Simulation summary

## C substituting for O, with F added, near the a-HfO2/a-InGaZnO4 interface, distance from interface 1 into the amorphous InGaZnO4: 0.9 Å
HSE results
remark: one site in one model; one charge is only metastable; includes a wider rearrangement of the stack; an unsure charge correction; this method missed its lab check
transition level above valence band of amorphous InGaZnO4 (+3/+2): 4.56 eV

## C substituting for O near the a-SiO2/a-InGaZnO4 interface, distance from interface 2 into the amorphous InGaZnO4: 6.7 Å
r²SCAN results
remark: one site in one model; one charge is only metastable; the glass itself may hold the carrier; includes a wider rearrangement of the stack; an unsure charge correction; its depth differs with its charge; the same calculation in HSE06 missed its lab check
transition level above valence band of amorphous InGaZnO4 (+6/+4): 1.59 eV

## V_O + S near the interface of a-Al2O3 on a-InGaZnO4, distance from interface 1 into the amorphous InGaZnO4: 2.4 Å
HSE results
remark: one site in one model; a metastable level; the glass itself may hold the carrier; the passivant doesn't stay bonded at the defect; includes a wider rearrangement of the stack; this method missed its lab check
transition level above valence band of amorphous InGaZnO4 (+5/+4): 1.81 eV